DFT results

| Crystal | Symmetry | System | Theory | Remark | Result |
|---|---|---|---|---|---|
| tetragonal ordered Sn0.0625Si0.4375Ge0.5 | No. 111 | neutral V_Si center (site 4 of 4), 32-atom supercell, referenced to the pure elements | DFT-LDA | doubtful: it includes the strain energy of another functional's geometry | energy of formation 2.67 eV |
| tetragonal Zr2TiCu(110) surface | No. 123 | film thickness 6.5 Å | r2SCAN+D3(BJ)-ATM | - | specific surface energy 1.97 J/m² |
| monoclinic Mg3Se2Te | No. 9 | P_Se center (site 1 of 2), substitution level 1/16 | mBJ | - | total spin magnetic moment of the cell 1 μ_B; maximum local spin moment 0.331 μ_B |
| orthorhombic Nb2CN | No. 36 | - | GGA-PBEsol | - | density of states N(E) averaged over approximately E_F ± 0.2 eV 0.504 states/eV per atom |
| SrZn3Ga | I4mm | neutral Zn vacancy (4-fold site), 25-atom cell, from the pure elements | HSE06 hybrid DFT | doubtful: it includes the strain energy of another functional's geometry | energy of formation 0.83 eV |
| MoNi5 | F-43m | Pb substituting for Mo, 1 in 4 | WC | - | density of states N(E) averaged over approximately E_F ± 0.4 eV 1.144 states/eV per atom |
| tetragonal V3Mo4 | No. 139 | - | r2SCAN meta-GGA | - | E_f -0.14 eV/atom |
| hexagonal CsMgBr3 | No. 194 | - | HSE06 hybrid DFT | - | calculated largest eigenvalue gap in the neighborhood of the Fermi level 5.365 eV; calculated E_LUMO − E_HOMO 5.365 eV |
| monoclinic InAsS | No. 11 | - | GGA-PBEsol | - | a 3.946 angstrom; length of lattice vector b 3.835 angstrom; cell parameter along the c axis 8.417 angstrom |
| BaZnBiSb | I4/mmm | (100) surface, 9.1 Å film | HISS | - | density of states N(E) averaged over approximately E_F ± 0.2 eV 0.161 states/eV per atom |
| Ag4SiGeTe6 | Cm | - | SevenNet-0 (machine-learned potential) | - | speed of sound (shear waves, polycrystal) 1.152 km s⁻¹; Debye temperature from elastic wave velocities 122.6 K |
| tetragonal Ti4Fe2PdPtSb4 | No. 82 | - | MACE-MPA-0 (machine-learned potential) | - | speed of sound (shear waves, polycrystal) 2.434 km s⁻¹; Debye temperature from elastic wave velocities 310.8 K |